First-principles data

According to r²SCAN, substitutional P on the O site in B-tantalum pentoxide (space group C2/c) (occupying 8f with 2 Ta neighbours at an average 1.92 Å) has a shortest P–Ta bond length, q = -1 of 2.24 Å and an off-center displacement of P (charge state -1) of 0.79 Å.